DFT results

| crystal | case | functional | remark | result |
|---|---|---|---|---|
| substrate-free HfO2 film 8 cation layers thick, cut parallel to the (-111) plane of the monoclinic P21/c crystal | with 4 H2O taken up on each face per 44 Å² cell | r2SCAN+rVV10 | not checked against measurements | mean cation Bader charge in cation layer 1 (counted from the surface, mean of both faces) 2.66 e; mean cation Bader charge in cation layer 2 (counted from the surface, mean of both faces) 2.66 e; mean cation Bader charge in cation layer 3 (counted from the surface, mean of both faces) 2.66 e; mean cation Bader charge in cation layer 4 (counted from the surface, mean of both faces) 2.66 e |
| substrate-free Hf0.5Zr0.5O2 film 6 cation layers thick, cut parallel to the (100) plane of the monoclinic P21/c crystal | Hf and Zr in alternate planes, with 1 NH3 taken up on each face per 27 Å² cell | r2SCAN+rVV10 | not checked against measurements | mean cation Bader charge in cation layer 1 (counted from the surface, mean of both faces) 2.58 e; mean cation Bader charge in cation layer 2 (counted from the surface, mean of both faces) 2.65 e; mean cation Bader charge in cation layer 3 (counted from the surface, mean of both faces) 2.66 e |
| unsupported (-201) thin film of β-phase (C2/m) Ga2O3 with a thickness of 6 cation layers | indexed on a 12.2 × 3.0 × 5.8 Å cell, 2×1 cell, with 2 × (O replaced by NH) on each face per 45 Å² cell | r2SCAN+rVV10 | not checked against measurements | mean cation Bader charge in cation layer 1 (counted from the surface, mean of both faces) 1.86 e; mean cation Bader charge in cation layer 2 (counted from the surface, mean of both faces) 1.92 e; mean cation Bader charge in cation layer 3 (counted from the surface, mean of both faces) 1.95 e |
| free-standing (100) film of 3 cation layers cut from body-centred tetragonal (P42/mnm) AlN | indexed on a 5.3 × 5.3 × 3.1 Å cell, bare | r2SCAN+rVV10 | not checked against measurements | mean cation Bader charge in cation layer 1 (counted from the surface, mean of both faces) 2.39 e; mean cation Bader charge in cation layer 2 (counted from the surface, mean of both faces) 2.42 e |
| free-standing ZrO2 slab (parent phase: polar orthorhombic Pca21, orientation: (001), cation layers: 6) | polar axis c, at +1.5% biaxial strain, with 1 × (OH⁻ added on the positive face and H⁺ added on the negative face) per 27 Å² cell | r2SCAN+rVV10 | not checked against measurements | mean cation Bader charge in cation layer 1 (counted from the polarization's positive face) 2.64 e; mean cation Bader charge in cation layer 2 (counted from the polarization's positive face) 2.68 e; mean cation Bader charge in cation layer 3 (counted from the polarization's positive face) 2.68 e; mean cation Bader charge in cation layer 4 (counted from the polarization's positive face) 2.68 e; mean cation Bader charge in cation layer 5 (counted from the polarization's positive face) 2.68 e; mean cation Bader charge in cation layer 6 (counted from the polarization's positive face) 2.63 e |
| a free-standing (110) film of 7 cation layers cut from rock salt (Fm-3m) MgO | bare | r2SCAN+rVV10 | not checked against measurements | mean cation Bader charge in cation layer 1 (counted from the surface, mean of both faces) 1.65 e; mean cation Bader charge in cation layer 2 (counted from the surface, mean of both faces) 1.66 e; mean cation Bader charge in cation layer 3 (counted from the surface, mean of both faces) 1.67 e; mean cation Bader charge in cation layer 4 (counted from the surface, mean of both faces) 1.67 e |